Formula	Case	Theory	Remark	Gain in integrated IR intensity per cell, taken as that of one line of matching height [km/mol]
clean Ru(0001)	gain peak (mostly the scissor of CH2 bonded to three Ru) in the infrared difference spectrum (after less before, reacting groups only, field normal to the surface, 20 cm-1 line width) of the step Me* → CH2* + H* (earlier: Me is adsorbed alone), 1.0 nm² cell	r²SCAN+rVV10	not checked against measurements; the product may have lower forms	4.1
alpha-cristobalite SiO2 (101) surface carrying 4.9 × 10¹⁴ single silanols/cm²	gain peak (mostly the O-H stretch of hydrogen-bonded OH bonded to Si) in the infrared difference spectrum (after less before, reacting groups only, field normal to the surface, 20 cm-1 line width) of the step O-HfI3* + H2S → O-HfI2(SH)* + HI (earlier: HfI4 binds at O-H and loses I as HI), 1.6 nm² cell	r²SCAN+rVV10	not checked against measurements; the product may have lower forms	210